Calculations on Sn at the (11-23)[1-100] symmetric tilt grain boundary in hcp Ru (one solute atom per 0.83 nm²) with RPBE (remark: the same calculation in r2SCAN missed its lab check) yield an impurity segregation energy from substitutional solution in bulk ruthenium, energetically most favourable site (negative if bound) of -1.28 eV.